Crystal; System; Functional; Remark; Shortest Zr–O bond [Å]; Longest Zr–O bond length [Å]; Bond length between surface Zr and adsorbate N [Å]
pristine (1̄11) facet of m-ZrO₂; "surface Zr atom (bonded to 6 O, and to N of the adsorbate; 1.4 Å below the adsorbate-free surface's top heavy atom) beside intact adsorbed NF3, 0.75 nm⁻² coverage"; r2SCAN+rVV10; at best metastable, as a reacted form is lower; 2.07; 2.16; 2.66